DFT results

According to r²SCAN, K2LiScCl6 (I4/m) has a formation energy per atom of -2.3 eV per atom.
At the r2SCAN+rVV10 level, Co4AgSe8 (F-43m) (remark: doubtful: it includes the strain energy of another functional's geometry) shows a formation energy per atom of -0.3 eV per atom.
At the r²SCAN level, AuSnSb (Pbca) (remark: doubtful: it includes the strain energy of another functional's geometry) shows a formation energy per atom of -0.1 eV per atom.
According to r2SCAN+D3(BJ), V2Pd (P4/nmm) (remark: doubtful: it includes the strain energy of another functional's geometry) has a formation energy per atom of -0.2 eV per atom.
At the PBEsol level, matlockite-type BaFI (P4/nmm) shows a formation energy per atom of -3.0 eV per atom.
At the SCAN level, PbBiSbO6 (P312) shows a formation energy per atom of -1.2 eV per atom.
At the optB88-vdW level, TaNbWSi6 (Fmm2) (remark: doubtful: it includes the strain energy of another functional's geometry) shows a formation energy per atom of -0.2 eV per atom.
According to r2SCAN+SOC, SrZn2GeSi (I4mm) (remark: doubtful: it includes the strain energy of another functional's geometry) has a formation energy per atom of -0.4 eV per atom.
According to r2SCAN+D3(BJ)-ATM+SOC, CsLiTeCl6 (P312) (remark: doubtful: it includes the strain energy of another functional's geometry) has a formation energy per atom of -1.4 eV per atom.
At the LDA level, ZrSnS4 (C2/c) (remark: doubtful: it includes the strain energy of another functional's geometry) shows a formation energy per atom of -1.0 eV per atom.
According to r²SCAN, Ni3Cu2Ga (P-3m1) has a formation energy per atom of -0.1 eV per atom.
At the MACE-MPA-0 (machine-learned potential) level, Sc5Bi (Cmmm) shows a formation energy per atom of -0.2 eV per atom.